Computed values

PBEsol run on OH-terminated α-cristobalite SiO2(101) with 4.9 single Si-OH groups per nm², band of the scissor of CH2 bonded to C and O (2 modes per cell) at the reacting site after the step O-HfCl3* + glycol → O-HfCl2(OCH2CH2OH)* + HCl (earlier: HfCl4 binds at O-H and loses Cl as HCl), 1.6 nm² surface cell (remark: not checked against measurements; another conformer than in r2SCAN+rVV10; the product may have lower forms; rough, from few k-points) finished: infrared band strength per cell, summed over the two in-plane axes = 4.6 km/mol